{"compound": "transition state of the gas-phase reaction Hf(CH3)2Cp2 + cyclo[OSiH2OSiH2OSiH2OSiH2] → Hf(OSiH2OSiH2OSiH2OSiH2(cyclo[CHCHCHCHCH]))(CH3)2Cp", "system": "singlet path; second reactant: a molecular model of a siloxane ring of four Si; surface modeled: silica", "method": "ωB97X-D3(BJ)", "remark": "another of the model's groups binds in the highest saddle, which may lie too low", "Si-C distance (forming bond) [Å]": 2.27, "Si-C Mayer bond order (forming bond)": 0.50}
{"compound": "NbB2", "space_group": "P6/mmm", "system": "Ca migration by the vacancy mechanism, on Nb's site, paired with a vacancy of Nb", "method": "PBEsol on r²SCAN geometries", "remark": "the same calculation in r2SCAN missed its lab check", "activation energy of diffusion at a fixed vacancy concentration [eV]": 6.45}
{"compound": "yttrium diffusion along the (10-12)[1-210] symmetric tilt grain boundary in hexagonal close-packed ruthenium", "method": "RPBE", "remark": "the same calculation in r2SCAN missed its lab check", "migration barrier of the pair of substitutional Y and a vacancy on Ru sites (along [1-210]) [eV]": 2.40, "migration barrier of the pair of substitutional Y and a vacancy on Ru sites (along [10-1-1]) [eV]": 3.64}
{"compound": "the reaction (CH3)3CNH2* → CH3C(CH2)(CH3)NH2* + H* on Ir(111) precovered with 1.9 (Cp) per nm²", "system": "1.61 nm² cell", "method": "rev-vdW-DF2", "remark": "the layer has a lower arrangement that the search missed", "C-H distance in the transition state (breaking bond) [Å]": 1.48, "magnitude of the transition state's imaginary frequency (rigid slab) [cm-1]": 838, "net Bader charge on the adsorbate in the transition state [e]": 0.14, "zero-point correction to the forward barrier [eV]": -0.13}